- tetragonal Cu6ZnFe2Sn3S12 (I-4): DFT-r2SCAN volume per atom 19.8 Å3/atom
- orthorhombic Nb2PdPt3 (Pmm2): DFT-r2SCAN (remark: metallic, and in good metals electrons carry most of the heat) Pugh's ratio B/G 2.41, longitudinal sound velocity vL 5.02 km/s, speed of sound (transverse waves) 2.60 km/s, average speed of sound 2.91 km/s, ΘD 345 K, minimum lattice contribution to the thermal conductivity 0.90 W m⁻¹ K⁻¹
- trigonal RbTlB2Cl8 (P-3): r2SCAN+rVV10 electric field gradient Vzz at B -0.124 ×10²¹ V/m², asymmetry parameter η of the B EFG tensor 0.00, magnitude of e²qQ/h at the B site 0.122 MHz, highest ν_NQR(B) 0.061 MHz
- monoclinic La2Rh2Ga (C2/c): DFT-r2SCAN bulk elastic modulus 90 GPa
- Tl2ZrI2Cl4 (C2/m): r2SCAN+rVV10 volume per atom 31.6 Å3/atom
- orthorhombic MnThTe3 (Cmcm): r2SCAN+rVV10 3d-projected electron count per Mn site in the occupied bands 5.4, occupied Mn 3d band center relative to the valence band maximum -3.69 eV, 6d-projected electron count per Th site in the occupied bands 2.5, 5f-projected electron count per Th site in the occupied bands 0.6, occupied Th 5f band center relative to the valence band maximum -2.00 eV, 5s-projected electron count per Te site in the occupied bands 1.7
- trigonal Sr2In3Al (P3m1): DFT-r2SCAN volume-normalised absorption cross-section of a small spherical particle in water over 400–700 nm 12 μm²/μm³, volume-normalised absorption cross-section of a small spherical particle in water over 700–1350 nm 1.5 μm²/μm³
- tetragonal Ba2Pt3AgBi4 (P-4m2): r2SCAN+rVV10 calculated band gap 0.00 eV
- monoclinic CaMnF4 (C2/c): r2SCAN+U m(Mn) 4.20 Bohr magnetons
- cubic Er4Os7Ge6 (Im-3m): DFT-r2SCAN ε′(633 nm) 3.1, ε2 at 633 nm 15
- cubic Sc6Au2CO (Fm-3m), 197Au Mössbauer spectrum: DFT-r2SCAN quadrupolar splitting for Au 0.00 mm/s
- rhombohedral YBe3As3 (R-3): DFT-r2SCAN r²SCAN energy gap without spin-orbit interaction 0.49 eV
- monoclinic SrTeO3 (P21/c): r2SCAN shifted to the HSE06 gap long-wavelength refractive index 1.89, high-frequency relative permittivity 3.56, 589 nm refractive index 1.93, Δn (long-wavelength limit) 0.125, 589 nm birefringence 0.137, Abbe number 31
- orthorhombic Y5Cr2C7 (Cmmm): DFT-r2SCAN C11 293 GPa, C12 52.2 GPa, C13 29.4 GPa, C22 241 GPa, C23 90.3 GPa, C33 226 GPa
- orthorhombic YPt10Bi (Pmmm): DFT-r2SCAN D(EF) with spin-orbit interaction 0.69 per eV per atom
- monoclinic KOsOF4 (C2/m): DFT-r2SCAN bulk elastic modulus 41 GPa